First-principles data

With hybrid DFT (HSE06), we obtain for La2Fe2CoPtB4 [C222, no. 21] a ΔHf of -0.21 eV atom⁻¹. Calculations on TaMoS2Se2 [Pmc21] with rVV10 yield a ΔHf of -0.85 eV atom⁻¹.